Calculated properties

Compound  Case  Theory  Remark  Intrinsic coercive field from the path's steepest slope (forward) [MV/cm]  Intrinsic coercive field from the path's steepest slope (backward) [MV/cm]
polar orthorhombic (Pca21) HfO2 with La on 6.25% of the cation sites and compensating vacancies on 1.56% of the O sites  (001) film at 0% biaxial strain, one quasi-random Hf30La2O63 cell, uniform polarization reversal through the tetragonal structure  DFT (r2SCAN)  the same calculation in r2SCAN+rVV10 missed its lab check; the tetragonal structure is distorted; real films switch at far lower fields  15.2  10.1
polar orthorhombic (Pca21) HfO2 with Ca on 6.25% of the cation sites and compensating vacancies on 3.12% of the O sites  (111) film at -2% biaxial strain, one quasi-random Hf30Ca2O62 cell, uniform polarization reversal through the tetragonal structure  DFT (r2SCAN)  the same calculation in r2SCAN+rVV10 missed its lab check; the tetragonal structure is distorted; real films switch at far lower fields  9.6  14.7
wurtzite GaN doped with 33.3% Gd on the cation sites  (0001)-oriented film at +2% epitaxial strain, biaxial, one Ga32Gd16N48 special quasirandom structure, uniform switching through the hexagonal layered (h-BN-type) phase  DFT-PBEsol  the same calculation in r2SCAN+rVV10 missed its lab check; real films switch at far lower fields  23.5  23.9
polar orthorhombic (Pca21) ZrO2 with Ga on 6.25% of the cation sites and compensating vacancies on 1.56% of the O sites  Zr30Ga2O63 SQS (one configuration), (001) film strained biaxially by -2%, collective polarization reversal, anions crossing the cation planes, Pbcm-mediated  DFT (LDA)  the same calculation in r2SCAN+rVV10 missed its lab check; real films switch at far lower fields  14.2  12.2
polar orthorhombic (Pca21) ZrO2 with Ce on 12.5% of the cation sites  Zr28Ce4O64 SQS (one configuration), (111) film strained biaxially by 0%, collective polarization reversal, anions crossing the cation planes, Pbcm-mediated  DFT-PBEsol  the same calculation in r2SCAN+rVV10 missed its lab check; real films switch at far lower fields  13.7  13.7
wurtzite-structure Al0.67Sc0.33N containing 4.17 at.% calcium and 4.17 at.% titanium relative to total cations  fully relaxed, one Al28Sc16Ti2Ca2N48 SQS, uniform switching through the layered hexagonal (P6_3/mmc) structure  DFT-PBEsol  the same calculation in r2SCAN+rVV10 missed its lab check; probably an upper bound; real films switch at far lower fields  7.0  6.4
polar orthorhombic (Pca21) Hf0.5Zr0.5O2 with Ba on 3.12% of the cation sites and compensating vacancies on 1.56% of the O sites  (001)-oriented film at +2% epitaxial strain, biaxial, one Zr16Hf15BaO63 special quasirandom structure, uniform switching in which polar layers become spacers and vice versa  DFT (r2SCAN)  the same calculation in r2SCAN+rVV10 missed its lab check; real films switch at far lower fields  17.5  15.3
ZrO2:(Y,V) in the polar Pca2₁ phase, on 9.38% and 9.38% of cation sites respectively  zero pressure, single Zr26Y3V3O64 SQS realization, uniform (no nucleation or domain walls) switching through the tetragonal phase  r2SCAN+rVV10  this method missed its lab check; the polar phase is strongly distorted; real films switch at far lower fields  12.5  11.7
ZrO2:(Mg,Nb) in the polar Pca2₁ phase, on 3.12% and 6.25% of cation sites respectively  zero pressure, single Zr29Nb2MgO64 SQS realization, uniform (no nucleation or domain walls) switching through the tetragonal phase  DFT-PBEsol  the same calculation in r2SCAN+rVV10 missed its lab check; real films switch at far lower fields  9.3  9.6
HfO2:(Ca,Ta) in the polar Pca2₁ phase, on 6.25% and 12.5% of cation sites respectively  zero pressure, single Hf26Ta4Ca2O64 SQS realization, uniform (no nucleation or domain walls) switching through the tetragonal phase  DFT (r2SCAN)  the same calculation in r2SCAN+rVV10 missed its lab check; real films switch at far lower fields  13.4  15.8
wurtzite GaN doped with 33.3% Lu on the cation sites  (0001)-oriented film at 0% epitaxial strain, biaxial, one Ga32Lu16N48 special quasirandom structure, uniform switching through the hexagonal layered (h-BN-type) phase  r2SCAN+rVV10  this method missed its lab check; real films switch at far lower fields  28.2  28.2
HfO2:(Y,W) in the polar Pca2₁ phase, on 12.5% and 6.25% of cation sites respectively  zero pressure, single Hf26Y4W2O64 SQS realization, uniform (no nucleation or domain walls) switching through the tetragonal phase  r2SCAN+rVV10  this method missed its lab check; probably an upper bound; real films switch at far lower fields  14.2  10.9
polar orthorhombic (Pca21) HfO2 with Gd on 6.25% of the cation sites and F on 3.12% of the anion sites  zero pressure, single Hf30Gd2O62F2 SQS realization, uniform (no nucleation or domain walls) switching through the tetragonal phase  DFT (r2SCAN)  the same calculation in r2SCAN+rVV10 missed its lab check; the tetragonal structure is distorted; real films switch at far lower fields  16.2  16.0
polar orthorhombic (Pca21) Hf0.5Zr0.5O2 with Sr on 3.12% of the cation sites and compensating vacancies on 1.56% of the O sites  (111) layer under equibiaxial strain of -2%, one Zr16Hf15SrO63 special quasi-random cell, domain-wall-free polarization reversal through the tetragonal phase  r2SCAN+rVV10  this method missed its lab check; the tetragonal structure is distorted; real films switch at far lower fields  11.9  6.9
wurtzite-structure GaN containing 16.7 at.% calcium and 16.7 at.% silicon relative to total cations  (0001)-oriented film at +2% epitaxial strain, biaxial, one Ga32Ca8Si8N48 special quasirandom structure, uniform switching through the hexagonal layered (h-BN-type) phase  DFT (r2SCAN)  the same calculation in r2SCAN+rVV10 missed its lab check; real films switch at far lower fields  36.8  38.7
ZrO2:(Y,V) in the polar Pca2₁ phase, on 3.12% and 3.12% of cation sites respectively  stress-free boundary conditions, one quasirandom Zr30YVO64 simulation cell, whole-cell polarization switching that swaps polar and spacer layers  DFT-PBEsol  the same calculation in r2SCAN+rVV10 missed its lab check; real films switch at far lower fields  7.9  8.3
polar orthorhombic (Pca21) ZrO2  (011) film at -1% biaxial strain, uniform polarization reversal with oxygen crossing the cation planes, through Pbcm  r2SCAN+rVV10  this method missed its lab check; real films switch at far lower fields  13.9  13.9
polar orthorhombic (Pca21) Hf0.5Zr0.5O2 with Zn on 3.12% of the cation sites and compensating vacancies on 1.56% of the O sites  Zr16Hf15ZnO63 SQS (one configuration), (111) film strained biaxially by -2%, collective polarization reversal, anions crossing the cation planes, Pbcm-mediated  DFT (LDA)  the same calculation in r2SCAN+rVV10 missed its lab check; real films switch at far lower fields  16.8  16.1
polar orthorhombic (Pca21) HfO2 with Mg on 6.25% of the cation sites and Nb on 12.5% of the cation sites  stress-free, one quasi-random Hf26Nb4Mg2O64 cell, uniform polarization reversal with oxygen crossing the cation planes, through Pbcm  DFT (r2SCAN)  the same calculation in r2SCAN+rVV10 missed its lab check; real films switch at far lower fields  17.4  18.9
Hf0.5Zr0.5O2:(Sc,W) in the polar Pca2₁ phase, on 12.5% and 6.25% of cation sites respectively  stress-free boundary conditions, one quasirandom Hf13Zr13Sc4W2O64 simulation cell, whole-cell polarization switching that swaps polar and spacer layers  r2SCAN+rVV10  this method missed its lab check; another path to the same state is lower; real films switch at far lower fields  10.3  12.5
polar orthorhombic (Pca21) ZrO2 with Be on 3.12% of the cation sites and compensating vacancies on 1.56% of the O sites  (111)-oriented film at 0% epitaxial strain, biaxial, one Zr31BeO63 special quasirandom structure, uniform switching in which polar layers become spacers and vice versa  DFT (LDA)  the same calculation in r2SCAN+rVV10 missed its lab check; real films switch at far lower fields  6.8  8.0
polar orthorhombic (Pca21) HfO2 with Ce on 12.5% of the cation sites  (001) layer under equibiaxial strain of -2%, one Hf28Ce4O64 special quasi-random cell, domain-wall-free polarization reversal through the tetragonal phase  r2SCAN+rVV10  this method missed its lab check; real films switch at far lower fields  14.8  14.0
polar orthorhombic (Pca21) ZrO2 with In on 6.25% of the cation sites and compensating vacancies on 1.56% of the O sites  (111) layer under equibiaxial strain of -2%, one Zr30In2O63 special quasi-random cell, domain-wall-free polarization reversal through the tetragonal phase  DFT (r2SCAN)  the same calculation in r2SCAN+rVV10 missed its lab check; real films switch at far lower fields  6.2  6.1
wurtzite-structure AlN containing 16.7 at.% magnesium and 16.7 at.% titanium relative to total cations  (0001)-oriented film at -3% epitaxial strain, biaxial, one Al32Mg8Ti8N48 special quasirandom structure, uniform switching through the hexagonal layered (h-BN-type) phase  DFT (LDA)  the same calculation in r2SCAN+rVV10 missed its lab check; real films switch at far lower fields  39.3  37.8
wurtzite ZnO with S on 8.33% of the anion sites  stress-free, Zn48O44S4 cell, uniform polarization reversal through the layered hexagonal structure  DFT (r2SCAN)  the same calculation in r2SCAN+rVV10 missed its lab check; real films switch at far lower fields  23.2  23.3
Hf0.5Zr0.5O2:(Y,Ta) in the polar Pca2₁ phase, on 6.25% and 6.25% of cation sites respectively  (001)-oriented film at 0% epitaxial strain, biaxial, one Hf14Zr14Y2Ta2O64 special quasirandom structure, uniform switching in which polar layers become spacers and vice versa  r2SCAN+rVV10  this method missed its lab check; real films switch at far lower fields  12.4  12.1
wurtzite Al0.75Sc0.25N with Hf on 6.25% of the cation sites and compensating vacancies on 2.08% of the cation sites  (0001) film at +2% biaxial strain, one quasi-random Al32Sc12Hf3N48 cell, uniform polarization reversal through the layered hexagonal structure  DFT (r2SCAN)  the same calculation in r2SCAN+rVV10 missed its lab check; real films switch at far lower fields  13.4  12.7
wurtzite-structure GaN containing 16.7 at.% zinc and 16.7 at.% silicon relative to total cations  (0001)-oriented film at -2% epitaxial strain, biaxial, one Ga32Zn8Si8N48 special quasirandom structure, uniform switching through the hexagonal layered (h-BN-type) phase  DFT-PBEsol  the same calculation in r2SCAN+rVV10 missed its lab check; real films switch at far lower fields  52.3  54.1
Pca2₁ HfO2:N (3.12% anion-site substitution, 1.56% of O sites vacant for charge compensation)  film normal (001), 0% biaxial strain, Hf32O61N2 supercell, collective polarization reversal through the tetragonal phase  DFT-PBEsol  the same calculation in r2SCAN+rVV10 missed its lab check; real films switch at far lower fields  16.2  13.2
polar orthorhombic (Pca21) ZrO2 with Ba on 6.25% of the cation sites and compensating vacancies on 3.12% of the O sites  Zr30Ba2O62 SQS (one configuration), (111) film strained biaxially by -2%, collective polarization reversal, anions crossing the cation planes, Pbcm-mediated  DFT (r2SCAN)  the same calculation in r2SCAN+rVV10 missed its lab check; real films switch at far lower fields  13.8  15.9
wurtzite AlN with silicon substituted on 6.25% of cation sites and a compensating cation-vacancy concentration of 2.08% of cation sites  (0001)-oriented film at -2% epitaxial strain, biaxial, one Al44Si3N48 special quasirandom structure, uniform switching through the hexagonal layered (h-BN-type) phase  DFT-PBEsol  the same calculation in r2SCAN+rVV10 missed its lab check; real films switch at far lower fields  40.9  41.2
wurtzite-structure AlN containing 16.7 at.% zinc and 16.7 at.% zirconium relative to total cations  (0001)-oriented film at -1% epitaxial strain, biaxial, one Al32Zn8Zr8N48 special quasirandom structure, uniform switching through the hexagonal layered (h-BN-type) phase  r2SCAN+rVV10  this method missed its lab check; real films switch at far lower fields  31.8  31.8